Calculated properties

* CdMgO6Sn2 [R3], +1% biaxial strain in the (0001) plane: DFT (PBE) hole effective mass mh* harmonically averaged over directions 2.392 m_0, E_strain 2.268 meV per atom, mean biaxial stress (tension positive) 3.078 GPa
* cubic perovskite YAlO3 [Pm-3m], at 2.5 GPa: LDA (VWN) hole effective mass mh* harmonically averaged over directions 0.731 m_0
* Al2B2N3P [Amm2]: DFT (PBE) (remark: doubtful: the gap is so narrow that the bands may be inverted) hole effective mass mh* harmonically averaged over directions 0.533 m_0
* AsAu3ClCs [P3m1]: DFT (PBEsol) hole effective mass mh* harmonically averaged over directions 0.324 m_0
* Ge2SeSnTe2 [P3m1]: DFT-LDA hole effective mass mh* harmonically averaged over directions 0.107 m_0
* C5PbSi4 [R3m], +2.4% biaxial strain in the (0001) plane: PBE+D3 hole effective mass mh* harmonically averaged over directions 0.629 m_0, E_strain 19.31 meV per atom, mean biaxial stress (tension positive) 10.43 GPa
* KLaSn2O6 [P4/mmm], -2% uniaxial strain along [001]: DFT (PBEsol) (remark: doubtful) hole effective mass mh* harmonically averaged over directions 1.823 m_0
* Mg3ZnO4 [Imm2], -1% uniaxial strain along [100]: DFT (PBE) hole effective mass mh* harmonically averaged over directions 1.994 m_0, E_strain 0.384 meV per atom, uniaxial stress σ (positive in tension) -1.001 GPa
* GaInO3 [R32], -1.5% biaxial strain in the (11-20) plane, other dimensions held: DFT (PBE) (remark: doubtful) hole effective mass mh* harmonically averaged over directions 2.048 m_0
* Rb2KAsF6 [Fm-3m], on the lattice of Rb2KInF6: optB88-vdW hole effective mass mh* harmonically averaged over directions 2.098 m_0
* tetragonal Ruddlesden-Popper Hf2O7Sr3, +1.6% biaxial strain in the (001) plane: DFT (PBE) hole effective mass mh* harmonically averaged over directions 1.504 m_0, E_strain 6.713 meV per atom, mean biaxial stress (tension positive) 4.301 GPa
* byströmite (MgO6Sb2): DFT (PBE) hole effective mass mh* harmonically averaged over directions 1.640 m_0
* BrCs3I2 [C2/m], at 1.5 GPa: DFT (PBEsol) (remark: doubtful) hole effective mass mh* harmonically averaged over directions 0.932 m_0
* double perovskite MgO6Sr2W [I4/m]: DFT (PBEsol) (remark: doubtful) hole effective mass mh* harmonically averaged over directions 1.951 m_0
* Ga3AlPAs3 [Cm]: DFT (PBE) hole effective mass mh* harmonically averaged over directions 0.133 m_0
* HfO4Zr [Pmmn]: DFT (PBEsol) (remark: doubtful) hole effective mass mh* harmonically averaged over directions 1.680 m_0
* O9Pb3Sn2Ti [Pm]: LDA+U (remark: doubtful) hole effective mass mh* harmonically averaged over directions 0.815 m_0
* HgZnS2 [P63mc], at 4.5 GPa: r2SCAN meta-GGA hole effective mass mh* harmonically averaged over directions 0.313 m_0
* La5AlO9 [R3]: DFT (PBEsol) hole effective mass mh* harmonically averaged over directions 4.828 m_0
* BiLi2NbO6 [R-3], +0.75% biaxial strain in the (0001) plane: DFT (PBEsol) hole effective mass mh* harmonically averaged over directions 2.172 m_0
* HfO8Zr3 [P-4m2], +2.4% uniaxial strain along [110]: AM05 (remark: doubtful) hole effective mass mh* harmonically averaged over directions 1.427 m_0
* CdO2Sn [P4/nmm], at 0.5 GPa: optB88-vdW hole effective mass mh* harmonically averaged over directions 0.901 m_0
* Ga4HfO8 [C2/m], on the lattice of Ga4GeO8: DFT (PBEsol) (remark: doubtful) hole effective mass mh* harmonically averaged over directions 1.226 m_0
* HfO6Si2 [C222], +1.8% shear strain between [100] and [010]: DFT (PBE) (remark: doubtful) hole effective mass mh* harmonically averaged over directions 2.009 m_0